Simulation summary

F (#166) was studied in HSE06+D3 (remark: without LO-TO splitting), where its maximum zone-center phonon frequency (no LO-TO splitting) equals 1100 cm^-1.
Within DFT-PBEsol, CsGaTe2 (#15) (remark: without LO-TO splitting) is found to have a maximum zone-center phonon frequency (no LO-TO splitting) of 228 cm^-1.
Within DFT-PBEsol, YScGa2N4 (#12) (remark: without LO-TO splitting) is found to have a maximum zone-center phonon frequency (no LO-TO splitting) of 629 cm^-1.
Within PET-OMat-S (machine-learned potential), La2Zn2Sn (#71) (remark: without LO-TO splitting) is found to have a maximum zone-center phonon frequency (no LO-TO splitting) of 169 cm^-1.
Within PET-OMat-S (machine-learned potential), Y2Mn4SnSi3 (#38) (remark: without LO-TO splitting) is found to have a maximum zone-center phonon frequency (no LO-TO splitting) of 384 cm^-1.
Within PET-OMat-S (machine-learned potential), KNa2As (Fm-3m) (remark: without LO-TO splitting) is found to have a maximum zone-center phonon frequency (no LO-TO splitting) of 153 cm^-1.
Within rVV10, Hf3S2Se2Te2 (P3m1) (remark: without LO-TO splitting) is found to have a maximum zone-center phonon frequency (no LO-TO splitting) of 277 cm^-1.
RbAlGeBr6 (#149) was studied in DFT-PBEsol (remark: without LO-TO splitting), where its maximum zone-center phonon frequency (no LO-TO splitting) equals 297 cm^-1.